When rock-salt lead telluride (Fm-3m) (under +3.6% shear between [110] and [001]) is calculated with rSCAN, the strain energy E_s is 2.200 meV per atom and the σ_shear is 0.562 GPa.
When TaPt6Pb (Amm2) (-1% isotropic strain within the (100) plane) is calculated with PET-MAD-S 1.6 (machine-learned potential), the strain energy E_s is 2.583 meV per atom and the average in-plane normal stress (+ tensile, − compressive) is -2.530 GPa.
We ran r²SCAN on YSc4N5 (R-3m) (-2% [1-100] uniaxial strain) and found that its strain energy E_s is 6.093 meV per atom and its σ_uniaxial (tensile > 0) is -7.753 GPa.
We ran GGA-PBEsol on Ruddlesden-Popper Ba2SnO4 (I4/mmm) (+1.5% shear strain between [110] and [001]) and found that its strain energy E_s is 0.493 meV per atom and its σ_shear is 0.644 GPa.